Computed values

Calculations on a surface Mo atom (bonded to 10 Mo, and to O of the adsorbate; 0.1 Å above the adsorbate-free surface's top heavy atom) beside reacted WOCl4 (split into Cl3OW (on Mo) and Cl (on Mo)) on clean Mo(110) (coverage 0.89 per nm²) with r2SCAN+rVV10 (remark: other products may be lower) yield a shortest bond length Mo-Mo of 2.58 Å, a longest bond length Mo-Mo of 3.22 Å and a bond length Mo-O (to the adsorbate) of 2.01 Å.